Computed values

amorphous InGaZnO4 of low density (5.53 g/cm³), Zn atom (with a share of the trapped electrons; neighbours O at 1.91 and 2.03 Å; nearest metal Ga at 2.50 Å; 1.75 Å from the defect) at an O vacancy (charge 0; the missing O was bonded to 1 Ga and 3 Zn; nearest metals Zn at 1.7 Å, Ga at 1.8 Å, Zn at 2.2 Å, Zn at 3.3 Å and Zn at 3.5 Å)
functional: HSE06 ΔSCF on r2SCAN geometries
remark: not checked against measurements; a learned potential made the glass
Zn 2p BE shift vs. mean Zn BE of the defect-free film: 0.05 eV